Calculated properties

When a C_i center in amorphous Si–O (33.3 at.% Si and 66.7 at.% O) (averaged over sites) is calculated with DFT-r2SCAN (remark: the same calculation in HSE06 failed its lab check; a learned potential made the glass), the transition level ε(2+/1+) measured from the VBM is 1.86 eV, the transition level ε(1+/0) measured from the VBM is 1.78 eV, the transition level ε(0/1-) measured from the VBM is 5.02 eV, the transition level ε(1-/2-) measured from the VBM is 6.23 eV and the transition level ε(2+/0) measured from the VBM is 1.82 eV.

We ran r2SCAN+rVV10 on amorphous silicon magnesium oxynitride (Mg/(Si+Mg) = 0.08, N/(N+O) = 0.17) (remark: a learned potential made the glass; this method failed its lab check; its conductivities tend to be low) and found that its Allen–Feldman κ at 600 K is 1.20 W/m·K.